DFT results

NaSbClF3 (#61) was studied in G₀W₀@r²SCAN (with r²SCAN's spin-orbit coupling added), where its theoretical min. direct gap (G0W0, incl. SOC) equals 7.42 eV and its theoretical offset of the smallest direct gap above the band gap in G0W0 with SOC equals 0.07 eV.